Calculations on As-site P at the 30° Ga-core Shockley partial in cubic GaAs (No. 216) (Burgers vector 1/6⟨112⟩, line along ⟨110⟩, glide plane (111), core structure: glide set, with its core atoms paired along the line, one defect per 16.0 Å of line) with r²SCAN yield a dNN(P) at the dislocation core, q = 0 of 2.35 Å, a q_Löwdin(P) at the dislocation core, defect charge q = 0 of -0.07 e, a distance from the dislocation core center to the most stable site, q = 0 of 3.1 Å and an excess Voronoi volume, in the undecorated dislocation core, of the lowest-energy site for defect charge 0 of -0.4 %.